Task: estimate the DD-PBE0 on HSE06 geometries result for nitrogen replacing oxygen neighboring an oxygen-site vacancy (NO–VO) in zinc(II) oxide (charge 0, spin 1/2, about Cs symmetry, nucleus: Zn with 1 N at 1.87 Å and 2 O at 1.96 Å, 3.39 Å from the atom with the most spin) (remark: this charge is never the stable one).
Answer: C_Q(⁶⁷Zn) 54.2 MHz and ∫(ρ↑ − ρ↓) dV over the atom's Voronoi cell 0.077 electrons